First-principles data

Formula, System, Method, Remark, Arrhenius activation energy of the reaction from the adsorbed state (250 °C) [eV], Log10 of the rate constant of the reaction from the adsorbed state in s⁻¹ (250 °C), Log10 of the reaction probability per collision (250 °C)
amorphous SiO2 with 4.1 OH per nm², "reaction [C4H9O3P]H* + HfCl4 → [C4H9O3P]HfCl3* + HCl at a full inhibitor layer of butylphosphonic acid (bound by BuPO3H2 + OH* → PC4H10O3* + H2O; 3.4 per nm²), 1.45 nm² cell, gas at 10 Pa", transition-state theory on HSE06-D3(BJ)//r²SCAN+rVV10, not checked against measurements; an unconfirmed saddle; one patch of a glass that a learned potential made; the slab has a lower form; with estimated vibrations, 0.93, 4.1, 0.0